## unsupported 8-cation-layer (101) slab cleaved from ferroelectric o-Hf0.5Zr0.5O2 (Pca21), P ∥ c, alt. Hf/Zr planes, O swapped for 2 F on both sides, 2× per side per 37 Å²
one-shot HSE06 on r²SCAN+rVV10 orbitals and geometries results
remark: not checked against measurements; the bare film is only metastable; it may have no barrier to the lower form; only metastable
ionization energy shift with respect to the bare film (referenced to the bulk band edge, average of both faces): 2.53 eV

## unsupported 6-cation-layer (100) slab cleaved from ferroelectric o-ZrO2 (Pca21), bulk P along [001], NH-substituted surfaces (2 O replaced per 26 Å² on each)
r²SCAN+rVV10 results
remark: not checked against measurements; the bare film is only metastable; sensitive to the arrangement of H
ionization energy shift with respect to the bare film (referenced to the bulk band edge, average of both faces): -1.85 eV